Computed values

Within r²SCAN+SOC, Sc3Hf5N8 (R-3m, #166) is found to have a mean density of states in a window of roughly ±0.4 eV centred on E_F of 0.250 states/eV per atom.

A neutral Rh-on-Co antisite defect in Y2RhCoC (P4/mmm, #123) (cell size N_atoms = 30) was studied in DFT (PBEsol), where its mean density of states in a window of roughly ±0.4 eV centred on E_F equals 0.618 states/eV per atom.

A neutral Pd vacancy in Sr2Pd4Zn5 (Fmmm) (33-atom cell) was studied in r²SCAN+SOC, where its mean density of states in a window of roughly ±0.4 eV centred on E_F equals 0.358 states/eV per atom.

A neutral Ta vacancy in Ti2TaC2N (P-3m1) (24-atom cell) was studied in DFT (PBEsol), where its mean density of states in a window of roughly ±0.4 eV centred on E_F equals 0.234 states/eV per atom.